Calculated properties

Calculations on the titanium–tungsten neutral-atom pair in isolation (head-on impact, CM-frame energies, lowest electronic state obtained) with scalar-relativistic PBE0 (remark: not checked against measurements) yield a distance of closest approach (at 300 eV) of 0.836 Å, a distance of closest approach (at 1000 eV) of 0.621 Å and a distance of closest approach (at 3000 eV) of 0.4449 Å.
Calculations on an O atom (bonded to 1 In and 2 Ga; 3.91 Å from the defect) at an O vacancy holding two H (charge +2; as one H on metal and a hydroxyl; the missing O was bonded to 4 Ga; nearest metals Ga at 1.8 Å, Ga at 2.0 Å, Ga at 2.2 Å, Ga at 2.2 Å and Ga at 3.3 Å) in amorphous InGaO_x (In/Ga = 1/2) with LAK on r²SCAN geometries (remark: such values missed their lab check; a learned potential made the glass) yield a quadrupole coupling C_Q of ¹⁷O of 4.65 MHz.
Calculations on the reaction MoF6 → MoF6* (between the inhibitors) at a full inhibitor layer of pyridine (bound by pyridine → C5H4N* + ½ H2; 4.7 per nm²), less one molecule per cell, on clean W(110) (lateral cell area: 1.48 nm²) with optB88-vdW//r²SCAN+rVV10 (remark: not checked against measurements; the inhibitors move aside, over an unknown barrier; the top may be a constrained point on the way into the layer) yield a transition-state energy (relative to the separated reactants) of -2.01 eV.
With ωB97M-V//ωB97X-D3(BJ), we obtain for the WCl₂⁻ + S dissociation channel of isolated WSCl₂⁻ (remark: not checked against measurements; a ground state's spin is unsure) a dissociation energy at 0 K of 5.41 eV.